First-principles data

| compound | system | theory | remark | result |
|---|---|---|---|---|
| intact O₂ molecule in the interstitial space of amorphous In–Ga–Zn oxide (In/Ga/Zn = 1/3/2) | next to a void, where at charge 0 it settles as triplet-state O₂, both O atoms lacking metal bonds, Fermi level at the bottom of the conduction band, O₂ gas as the reference state | HSE06 hybrid DFT | a learned potential made the glass; not checked against measurements, and a related check on crystals missed; without dispersion; one site in one model | formation energy (charge -1) 0.03 eV |
| SiH3SiH2 adsorbed on Si-terminated TaSi2(10-12) precovered with 3.9 N(CH3)2 per nm² | 1.53 nm² cell | RPBE//rev-vdW-DF2 | the same calculation in rev-vdW-DF2 missed its lab check on clean surfaces; the surface itself rearranges; an adsorbed state may be short-lived | formation energy (against SiH4(g) and H2(g)) 0.36 eV; change in adsorption energy from the clean surface (positive if weaker) 0.81 eV |
| O₂ as a molecular interstitial in an amorphous oxide with cation composition In:Ga = 1:5 | averaged over sites adjacent to voids, EF at the CBM, relative to O₂ gas | HSE06 (relaxed in HSE06) | a learned potential made the glass; not checked against measurements, and a related check on crystals missed; without dispersion | formation energy (charge 0) 1.06 eV; formation energy (charge -1) -0.03 eV; formation energy (charge -2) -0.77 eV |
| Ti(CH₃)* on TiSi₂(131) (C54 phase, Si/Ti termination, cell with a < b < c) | - | r2SCAN+rVV10//rev-vdW-DF2 | the same calculation in rev-vdW-DF2 missed its lab check | formation energy (against Ti(s), CH4(g) and H2(g)) -0.18 eV |